crystal	symmetry	case	functional	remark	result
Ir(111)-(2×2) with 0.25 ML of O in fcc sites	-	C atom (bonded to H, 2 C and Ir, and to Ir of the surface) of intact adsorbed (1,3-cyclohexadiene)(methylcyclopentadienyl)iridium, coverage 0.98 × 10¹⁴ cm⁻²	r2SCAN ΔSCF on r2SCAN+rVV10 geometries	its lab check passed, but had no case like this	core-level C 1s binding energy (from the Fermi level, calibrated to one measured line) 285.01 eV
isolated neutral Si–Ba diatomic system	-	lowest state found, V(r)/(Z_1Z_2e²/4πε_0r)	scalar-relativistic r2SCAN	not checked against measurements	screening function (0.25 Å apart) 0.181; screening function (0.3 Å apart) 0.145; screening function (0.35 Å apart) 0.115; screening function (0.4 Å apart) 0.0921; screening function (0.45 Å apart) 0.0750; screening function (0.5 Å apart) 0.0623
reaction cyclo[C(CH2CH3)CH2CHCHCHCH]* → PhEt* + H* on Mo(321)	-	PhEt: ethylbenzene	harmonic transition-state theory on optB88-vdW//rev-vdW-DF2	the same calculation in rev-vdW-DF2 missed its lab check on barriers	log10 of the forward rate constant in s⁻¹ (200 °C) 11.4; log10 of the forward rate constant in s⁻¹ (300 °C) 11.8; log10 of the forward rate constant in s⁻¹ (400 °C) 12.1; log10 of the backward rate constant in s⁻¹ (300 °C, per site at unit coverages) 3.9
F in place of one Si atom 5.0 Å below the Ni/Si-terminated NiSi(010) surface	-	axes b < a < c	RPBE on rescaled rev-vdW-DF2 geometries	the same calculation in rev-vdW-DF2 missed its lab check on pure metals	substitution energy (F taken from gaseous HF minus ½ H2, Si returned to solid Si) 2.96 eV
ZrSiO4	I41/amd	interstitial Ar	hybrid DFT (HSE06)	the guest may have taken a host atom's site; this charge state isn't settled	distance from the Ar atom to its nearest neighbour, Zr (charge +2) 2.52 Å
transition state for diffusion of H into the stepped Ru(10-15) surface	-	1.0 × 10¹⁴ H atoms/cm², between the preferred subsurface site in the top 2.15 Å and the preferred site 2.15–4.3 Å deep	rev-vdW-DF2	-	vibrational frequency of H in the fixed host (lower of two modes across the path) 1471 cm⁻¹; vibrational frequency of H in the fixed host (higher of two modes across the path) 1754 cm⁻¹
Si(100)-(2×1), with one F on each dimer atom	-	etch step (*Ge)2SiF2 + F2(g) → (*Ge)SiF3 + *GeF (F2 breaking the Si-Ge back bond; once the site has reacted with 1 F2; Ge in place of two of the site's Si neighbours), 1.18 nm² cell	RPBE//r2SCAN+rVV10	not checked against measurements	adsorption energy before reaction (negative if bound) 0.17 eV; reaction energy (from the separated reactants to the product) -6.16 eV
Ru(EtCp)2 adsorbed on bare monoclinic HfO2(-111)	-	coverage 0.76 per nm², intact	RPBE-D3//r2SCAN+rVV10	not checked against measurements	adsorption energy (negative if bound) -1.00 eV
bare NiAl(110)	-	surface Al atom (bonded to 6 Ni and 3 Al, and to O of the adsorbate; 0.1 Å above the adsorbate-free surface's top heavy atom; one of 3 alike) beside reacted O3 (split into 3 × O (on Al and Ni)), coverage 1.08 per nm²	r2SCAN ΔSCF on r2SCAN+rVV10 geometries	its lab check passed, but had no case like this; its calibration, in a metal, may not carry over; other products may be lower	core-level Al 2p3/2 binding energy (from the Fermi level, calibrated to one measured line) 72.72 eV
wurtzite ZnO	No. 186	(Na_Zn–V_O) defect complex, most stable geometry for each charge state	DFT (r2SCAN)	not checked against measurements	transition level above valence band (+1/-1) 1.21 eV; pressure coefficient of the transition level's height above the valence band (+1/-1) -57 meV/GPa; pressure coefficient of the transition level's depth below the conduction band (+1/-1) 67 meV/GPa
zinc blende Si0.5Ge0.5	-	Cu_Si, an ordered alloy, charge 0, spin 1/2, about Cs symmetry, nucleus: Si with 4 Ge at 2.40 Å, 6.07 Å from the atom with the most spin	r2SCAN on HSE06 geometries	not the lowest state that a search found; not HSE06's ground state; probably depends on the cell's size; a mean over unlike nuclei or directions; sensitive to the k-mesh	net spin on the atom (in its Voronoi cell) 0.015 electrons
gas-phase reaction [TaCl5]2 → 2 TaCl5	-	-	a collision-limit estimate on PBE0-D3(BJ)	not checked against measurements; at the collision or kT/h limit	log10 of an upper bound on the high-pressure rate constant in s⁻¹ (300 °C) 13.1
wurtzite AlN	No. 186	Pb_Al, charge state +1, free-carrier scattering neglected, defect concentration 1 × 10²⁰ cm⁻³, directionally averaged	r2SCAN + T-matrix and Boltzmann transport	this method missed its lab check on dopants that give free carriers	lattice thermal conductivity at 300 K (with only the defect's mass change) 118 W/(m K)
amorphous In-Ga-Zn-O (In:Ga:Zn = 5:1:3)	-	In atom (with a share of the trapped electrons; neighbours O at 2.12, 2.13, 2.14 and 2.19 Å; nearest metal In at 3.02 Å; 1.69 Å from the defect) at an O vacancy (charge 0; the missing O was bonded to 4 In; nearest metals In at 1.7 Å, In at 1.9 Å, In at 2.1 Å, In at 2.6 Å and Zn at 3.2 Å)	LAK on r2SCAN geometries	such values missed their lab check, which had only other elements; a learned potential made the glass; it may ionize in a larger cell	quadrupole coupling C_Q of ¹¹⁵In 125 MHz; field-gradient asymmetry η 0.27
gas-phase reaction HiPr-amd → CH3CH(CH3)NHC(CH3)NCHCH3 + CH3	-	HiPr-amd: N,N'-diisopropylacetamidine	ωB97M-V//PBE0-D3(BJ)	not checked against measurements	reaction enthalpy at 298 K 315.5 kJ/mol
gas-phase dissociative electron attachment e⁻ + Htfac → CF3C(OH)CHC(O)CH2⁻ (rearranged) + H	-	parent molecule: trifluoroacetylacetone (enol)	B2GP-PLYP-D3(BJ)//ωB97X-D3(BJ)	not checked against measurements	thermochemical threshold energy at 0 K 1.04 eV
the gas-phase dissociation HfCpMe3 → HfMe3 + Cp	-	-	PBE0-D3(BJ)//ωB97X-D3(BJ)	not checked against measurements	bond dissociation energy at 0 K 4.57 eV
cubic GaAs	-	Ru_Ga, net charge +1 per defect, number density 1 x 10^20/cm^3, scattering by free charge carriers excluded	PBEsol (partly with r2SCAN force constants) + T-matrix and Boltzmann transport	the same calculation in r2SCAN missed its lab check on dopants that give free carriers; the defect's scattering is probably a little low; from a small supercell, whose images affect the defect strongly	lattice thermal conductivity at 300 K (free paths limited by boundaries to 20 nm) 5.34 W/(m K); lattice thermal conductivity at 300 K (free paths limited by boundaries to 100 nm) 11.1 W/(m K); lattice thermal conductivity at 300 K (free paths limited by boundaries to 1000 nm) 20.7 W/(m K)
O_i defect in an MIM stack, Mo(110)/a-Al2O3/Mo(110)	-	3.8 Å from the outermost electrode plane at interface 1, in a-Al2O3, 8.9×10¹³ cm⁻²	hybrid DFT (HSE06)	one site in one model; includes another atom's leaving its site	number of Bader electrons that the electrode gains from the defect -1.38; length of the O atom's shortest bond, to Al 1.75 Å; Bader charge of the O atom -1.73 e
reaction AlH2(acac)* → AlH(acac)* + H* on Al/Sc-terminated Al3Sc(111)	-	acac: acetylacetonate	r2SCAN+rVV10//rev-vdW-DF2	this method puts whole depositions too far uphill	reaction energy (each species adsorbed separately) -0.33 eV
alpha-Al2O3	-	(C_Al–Cl_O) defect complex, charge +2, C1 symmetry, local vibrational mode: the 2nd highest of 3	DFT (r2SCAN)	-	share of the mode's kinetic energy (on the defect's C) 0.74; share of the mode's kinetic energy (on an O 1.29 Å from the defect's C, the higher in share of 2 such) 0.12; share of the mode's kinetic energy (on an O 1.29 Å from the defect's C, the lower in share of 2 such) 0.12; angle of the motion from the c axis (for the defect's C) 90 degrees
am-InGaZnO4	-	Ga atom (with a share of the trapped electrons; neighbours O at 1.82, 1.95 and 1.95 Å; nearest metal Zn at 2.81 Å; 1.39 Å from the defect) at an O vacancy (charge 0; the missing O was bonded to 2 In, 1 Ga and 1 Zn; nearest metals Ga at 1.4 Å, In at 2.0 Å, Zn at 2.5 Å, In at 2.7 Å and Zn at 3.2 Å)	DFT (r2SCAN)	such values missed their lab check; a learned potential made the glass	quadrupole coupling C_Q of ⁷¹Ga -20.4 MHz; field-gradient asymmetry η 0.14
amorphous In-Ga oxide (In:Ga = 1:5)	-	O atom (neighbours In at 2.06 Å (which has 6 O), In at 2.08 Å (5 O), In at 2.09 Å (5 O); 2.51 Å from the defect) at interstitial H (charge 0; as H on metal; nearest metals Ga at 2.2 Å, Ga at 2.9 Å, In at 3.1 Å, Ga at 3.3 Å and Ga at 3.3 Å)	LAK on r2SCAN geometries	a learned potential made the glass; the structure isn't a minimum in HSE06; this form is never the stable one in HSE06	isotropic ¹⁷O hyperfine coupling -24.8 MHz; principal ¹⁷O hyperfine value (smallest in size) -18.8 MHz; principal ¹⁷O hyperfine value (middle in size) -18.9 MHz; principal ¹⁷O hyperfine value (largest in size) -36.7 MHz
Gd-substituted wurtzite GaN (16.7% cation-site substitution)	-	(0001) film, -1% biaxial strain, Ga40Gd8N48 SQS cell, homogeneous polarization switching via the h-BN-like structure	r2SCAN+rVV10	this method missed its lab check; real films switch at far lower fields	intrinsic coercive field from the path's steepest slope (forward) 41.5 MV/cm; intrinsic coercive field from the path's steepest slope (backward) 40.3 MV/cm
H2O2-driven In–P bond oxidation involving H3O⁺ in aqueous medium for a cluster mimicking InP (In(OH)2(H2O)-PH2)	-	3 additional explicit water molecules, 1 M preassociated etchant, stepwise oxidation	LC-ωPBE-D3(BJ)/SMD//B3LYP-D4	this method missed its lab check; includes the metal's uptake of water; the metal may hold too few waters	Gibbs energy of the reactant complex relative to the separated reactants (25 °C) -49.4 kJ/mol; Gibbs energy of the first transition state relative to the separated reactants (P-O forms, O-O breaks and 2 H transfers, 25 °C) 73.2 kJ/mol; Gibbs energy of the first intermediate relative to the separated reactants (with the bond whole and no new group other than water on the metal after the oxidant has split, 25 °C) -373.3 kJ/mol; Gibbs energy of the second intermediate relative to the separated reactants (with the bond whole and a new group other than water on the metal after the oxidant has split, 25 °C) -372.6 kJ/mol; Gibbs energy of the third transition state relative to the separated reactants (In-O forms, 25 °C) -357.3 kJ/mol; Gibbs energy of the third intermediate relative to the separated reactants (with the bond whole and a new group other than water on the metal after the oxidant has split, 25 °C) -374.0 kJ/mol
am-Ga2O3	-	O atom (bonded to 3 Ga; 3.04 Å from the defect) at interstitial H (charge -1; as a hydroxyl; nearest metals Ga at 2.4 Å, Ga at 2.7 Å, Ga at 2.8 Å, Ga at 2.9 Å and Ga at 3.1 Å)	HSE06 on r2SCAN geometries	such values missed their lab check; a learned potential made the glass; metals trap two of the electrons, and in HSE06 such forms are almost never as stable as charge +1	quadrupole coupling C_Q of ¹⁷O 5.33 MHz
Cl-covered W(110) at a coverage of 10.6 Cl atoms/nm², starting from the clean surface	-	reaction HCl(g) → Cl(surface) + 1/2 H2(g), in-plane supercell area: 0.85 nm2	r2SCAN+rVV10	this method missed its lab check	mean reaction energy (from zero up to this coverage) -1.69 eV
marcasite-type CoAs2	-	DFT-r2SCAN optimised structure, c_0 < a_0 < b_0	r2SCAN with spin–orbit coupling	-	ballistic conductance per area (across the (111) plane) 0.414 ×10¹⁵ S/m²
gaseous CoH(CO)4	-	name: tetracarbonylhydridocobalt	ωB97M-V//ωB97X-D3(BJ)	-	root-mean-square radius of the extra electron's orbital in the rearranged anion 2.1 Å
the gas-phase dissociative electron attachment e⁻ + AsH2(NCO) → AsH(NCO)⁻ + H	-	-	CCSD(T)//ωB97X-D3(BJ)	not checked against measurements	thermochemical threshold energy at 0 K 1.23 eV
dangling bond of N3≡Si• type near the Si3N4 interface with both polar faces of GaN	-	N-face (000-1) GaN/a-Si3N4 interface 2, 5.1 Å into the Si3N4	hybrid DFT (HSE06)	one site in one model; this method missed its lab check	transition level above valence band of GaN (+1/0) 1.59 eV; transition level below conduction band of GaN (+1/0) 1.62 eV; transition level above valence band of amorphous Si3N4 (+1/0) 1.16 eV; transition level below conduction band of amorphous Si3N4 (+1/0) 3.28 eV
the aqueous cleavage of the Si-H bond of Si(OSiH3)(SiH3)2-H (a cluster model of silicon's native oxide) by F⁻	-	3 further explicit waters, etchant at 1 mol/L, associative path	PBE0-D3(BJ)/SMD//B3LYP-D4	this method missed its lab check; the change with temperature is unreliable	log10 of the Eyring rate per bond in s⁻¹ (80 °C, 1 mol/L of etchant) -0.8